Calculations on BaFCl (space group P6̄m2) with DFT-r2SCAN yield a calculated energy band gap of 5.5 eV.

Calculations on Ag₂ZnSnTe₄ (space group I4̄) (+1.5% biaxial strain in the (001) plane) with DFT (LDA) yield a calculated energy band gap of 0.0 eV.

With DFT-HSE06, we obtain for PbGeO₄ (space group I4̄m2) a calculated energy band gap of 1.3 eV.

With WC, we obtain for scheelite-type CaWO₄ a calculated energy band gap of 3.9 eV.

Calculations on Mg₂Hg₂Se₃Te (space group R3m) (+1% biaxial strain in the (11-20) plane) with DFT-HSE06 yield a calculated energy band gap of 0.8 eV.

With r²SCAN+D3(BJ), we obtain for Hf₃S₃Se₂Te (space group P3m1) (+0.75% biaxial strain in the (0001) plane) a calculated energy band gap of 0.0 eV.

Calculations on V₅RuSi₂ (space group P4̄m2) (on the lattice of V5RuGe2) with HSEsol yield a calculated energy band gap of 0.0 eV.

With DFT-HSE06, we obtain for chalcopyrite ZnSnN₂ (space group I4̄2d) (-1% biaxial strain in the (001) plane) a calculated energy band gap of 1.2 eV.

Calculations on CdSnGeZnO4 (space group Pm) with PBE0+SOC (remark: doubtful: the step to a band edge, which was taken from another method's bands, may not hold here) yield a calculated energy band gap of 2.4 eV.

With WC, we obtain for ScZrIn (space group P6₃/mmc) a calculated energy band gap of 0.0 eV.

Calculations on K2Y2SeS3 (space group Cm) with vdW-DF2 yield a calculated energy band gap of 2.2 eV.

With DFT-HSE06, we obtain for Ti₂Ge (space group Fmmm) a calculated energy band gap of 0.0 eV.

Calculations on MgPb₄Se₃S₂ (space group Immm) with TASK yield a calculated energy band gap of 1.3 eV.

With GW (G0W0@PBEsol), we obtain for CsSrF₃ (space group R3c) (on the lattice of CsBaF3) a calculated energy band gap of 8.9 eV.

With GW (G0W0@HSE06), we obtain for CsRbLi4BiSb (space group Pmm2) (at 2 GPa) a calculated energy band gap of 1.8 eV.

Calculations on TaGaSeCl₄ (space group C2) with M05-2X yield a calculated energy band gap of 4.8 eV.

Calculations on SnMoTe₄ (space group Pmmn) with DFT-r2SCAN yield a calculated energy band gap of 0.0 eV.

Calculations on ZnLaYAl (space group F4̄3m) with DFT-HSE06 yield a calculated energy band gap of 0.0 eV.

With DFT-PBEsol, we obtain for Ga2AlPAs2 (space group I-4m2) a calculated energy band gap of 1.3 eV.

With DFT-HSE06, we obtain for NaYOsH6 (space group F-43m) a calculated energy band gap of 4.1 eV.

With HSEsol, we obtain for HfTaPt₁₀ (space group C2/m) a calculated energy band gap of 0.0 eV.

With DFT-HSE06, we obtain for RhPd (space group P-6m2) (on the lattice of PtPd) a calculated energy band gap of 0.0 eV.

With OFR2, we obtain for BaGe₂F₆ (space group Immm) a calculated energy band gap of 3.2 eV.

Calculations on SrCaHf₂N₄ (space group P4mm) (-0.8% biaxial strain in the (001) plane) with LC-ωPBE yield a calculated energy band gap of 7.8 eV.